[BEEF-vdW] NiCu6Ge (Amm2): calculated band gap = 0.00 eV
[DFT (r2SCAN)] ordered Ga0.75Al0.25N (Fmm2), Sn replacing Al (Sn_Al), 1/4 substitution: lattice constant a = 6.387 Å, lattice constant b = 12.77 Å, lattice constant c = 9.029 Å, mean distance from the doped site to its 4 nearest neighbours = 2.084 Å, change in volume per atom = 3.389 %